Computed values

* interstitial H in amorphous In-Ga-Zn oxide (In:Ga:Zn = 3:2:1): HISS (remark: a learned potential made the glass; not checked against measurements; some of its traps are shallow in r2SCAN, and may ionise in a larger cell) standard deviation across samples of the thermodynamic (+1/-1) transition level, each charge state at its most stable site 0.17 eV
* alpha-quartz silica in P3₂21, Ir_Si, spin magnetic moments of 2 and 1 μB in charge states -1 and -2, respectively: HSE06 hybrid DFT offset ΔQ of the potential energy curve minima for charge states -1 and -2 3.35 amu^½ Å, maximum atomic displacement between charge states -1 and -2 0.43 Å